DFT results

| compound | space group | case | functional | remark | result | experiment |
|---|---|---|---|---|---|---|
| stannite-type Cu2GeSe4Zn | - | Pt at the Cu position, 1 out of 8 | r²SCAN | - | energy of substitution 1.38 eV | - |
| GaPt3 | - | (101)-cut slab, approximately 9 Å thick, with Ni on the outermost Pt sites | PBEsol+DMFT | - | maximum dynamically screened moment of a d shell in the paramagnetic state 0.457 μ_B; instantaneous d-shell moment (maximum over sites) 1.036 μ_B; ratio of the quasiparticle effective mass to the band mass 1.982 | - |
| As2GeTe4 | R-3m | two-dimensional crystal, 1 ML | r²SCAN | - | hole eff. mass (directional harmonic avg.) 0.277 m_e | - |
| CdI2-type S2Si | - | two-dimensional crystal, 2 monolayers | DFT-LDA | - | hole eff. mass (directional harmonic avg.) 0.328 m_e | - |
| CrF4Na2 | P21/c | O at the F position (3-fold site), 1 out of 16 | r²SCAN+rVV10 | - | net μ_spin per cell 15 μ_B; highest spin magnetic moment among all atomic sites 3.281 μ_B | - |
| Cr2Pt8V | Immm | - | GGA-PBEsol | - | isotropic aggregate VP 4.489 km/s; isotropic aggregate VS 2.368 km/s; θD from elastic constants 320.2 K | - |
| Co2GeRuSi2 | P4mm | - | PET-OMat-S (machine-learned potential) | - | formation energy -0.33 eV/atom | - |
| CuFSSr | P4/nmm | P at the S position, 1 out of 8 | HLE16 | doubtful | net μ_spin per cell 0.328 μ_B; highest spin magnetic moment among all atomic sites 0.072 μ_B | - |
| Zr5Te4 | I4/m | (101) surface, 10.8 Å film | r²SCAN | - | WF 3.43 eV | - |
| Ti3Ta2NbRu6 | P-3m1 | neutral Ta-on-Ru antisite (next to 4 Ta and 4 Ti), 36-atom cell | GGA-PBEsol | - | electronic DOS in a window of about ±0.4 eV centered on the Fermi energy 0.848 states/eV per atom | - |
| Al5Ni2Ti4 | P2/m | - | r²SCAN | - | incompressibility 126 GPa | - |
| Cu4LaP3 | P4/mmm | O at the P position (4-fold site), 1 out of 12 | r²SCAN+D4 | - | electronic DOS in a window of about ±0.4 eV centered on the Fermi energy 0.337 states/eV per atom | - |
| CMoN4Nb4 | P3m1 | Hf at the Nb position (site 2 of 4), 1 out of 16 | HSE | - | electronic DOS in a window of about ±0.4 eV centered on the Fermi energy 0.169 states/eV per atom | - |
| HfSnTi | P-62m | - | DFT-LDA | - | computed bandgap 0.00 eV | - |
| 24R-CSi | R3m | - | PBE0 | - | computed widest band gap in the vicinity of the Fermi level 3.346 eV; computed electronic gap between occupied and empty levels 3.346 eV | band gap = 2.73 eV (24R, indirect, exciton energy gap (exciton binding energy not added), low temperature, optical absorption and luminescence) |
| (11-20)-oriented C2CuNZr4 surface | R-3m | 8.2 Å thick film | HISS | - | computed bandgap 0.00 eV | - |
| CuNi3Pt12 | P4/mmm | Ag at the Pt position (site 3 of 5), 4.17% Ag substitution | AM05 | doubtful | net μ_spin per cell 5.008 μ_B | - |
| (100)-oriented Al3Co surface | P42/mnm | 15.5 Å thick film | r²SCAN | - | surface energy σ 2.06 J m⁻² | - |
| Co2SiSnZn2 | Amm2 | - | MS-B86bl | - | electronic DOS in a window of about ±0.4 eV centered on the Fermi energy 0.569 states/eV per atom | - |
| CaScZnGa | F-43m | (110) surface, 9.7 Å film | r²SCAN+SOC | - | WF 3.21 eV | - |
| (001)-oriented BaS3Te surface | Pnma | 16.5 Å thick film | HISS | doubtful: it includes the strain energy of another functional's geometry | surface energy σ 0.27 J m⁻² | - |
| (11-20)-oriented CaMn2Sb2 surface | P-3m1 | 6.3 Å thick film | GGA-PBEsol | not the ground state | total magnetic moment per atom 1.21 μB/atom | - |
| C3Si7 | Cm | Bi at the Si position (site 4 of 7), 1 out of 21 | r²SCAN+D3(BJ)-ATM | - | electronic DOS in a window of about ±0.4 eV centered on the Fermi energy 0.118 states/eV per atom | - |
| (10-10)-oriented AgCl3Sn surface | R-3 | 4.1 Å thick film | GGA-PBEsol | - | VBM depth below vacuum 6.17 eV | - |